DFT results

* the Si vacancy on Pd-terminated Fe2P-type Pd2Si(10-11), ideal cut, lowest-energy termination: r2SCAN meta-GGA (remark: not checked against measurements; the vibrations may not be converged with the k-points; a lower path may exist; a lower form of the defect may exist; the crystal distorts easily, so it may depend on the cell; may be far off, as the crystal is nearly unstable) harmonic TST attempt frequency for the hop across [010] 34 THz
* Cu vacancy on Al-terminated C2/m CuAl(11-1), lowest-energy (1×1) reconstruction found, cell with β = 125°: r2SCAN meta-GGA (remark: not checked against measurements; a lower path may exist; another, rearranged cut of this plane is lower; this form of the face wouldn't be stable in equilibrium) Vineyard frequency prefactor, hop along [1-10] 26 THz, imaginary frequency at the top of the migration barrier along [1-10], given as a positive number 1.9 THz
* the Si adatom on Si-terminated fluorite NiSi2(311), ideal cut, lowest-energy termination: r2SCAN meta-GGA (remark: not checked against measurements; a lower path may exist; this ideal face wouldn't be stable in equilibrium) harmonic TST attempt frequency for the hop across [0-11] 11 THz, magnitude of the imaginary mode frequency at the saddle point for the hop across [0-11] 3.0 THz
* single Si vacancy at the Si-terminated (010) surface of C49 TiSi2, unreconstructed, termination with the lowest surface energy: r2SCAN meta-GGA (remark: not checked against measurements; this ideal face wouldn't be stable in equilibrium) harmonic TST attempt frequency for the hop across [100] 51 THz, magnitude of the imaginary mode frequency at the saddle point for the hop across [100] 3.8 THz
* atomic Al adsorbed on the Al-terminated (112) surface of Al3Hf (Strukturbericht D0_22), surface atoms displaced to the lowest-energy structure found in the as-cut cell: r2SCAN meta-GGA (remark: not checked against measurements; uses lower magnetic states in which it wasn't relaxed) Vineyard frequency prefactor, hop along [11-1] 13 THz, imaginary frequency at the top of the migration barrier along [11-1], given as a positive number 1.8 THz
* the Zr vacancy on Si-terminated C49 ZrSi2(130), ideal cut, lowest-energy termination: r2SCAN meta-GGA (remark: not checked against measurements; its lowest form is Si vacancy plus Zr vacancy plus Si adatom; a lower path may exist; a lower form of the defect may exist; this ideal face wouldn't be stable in equilibrium) Vineyard frequency prefactor, hop along [001] 98 THz, imaginary frequency at the top of the migration barrier along [001], given as a positive number 1.2 THz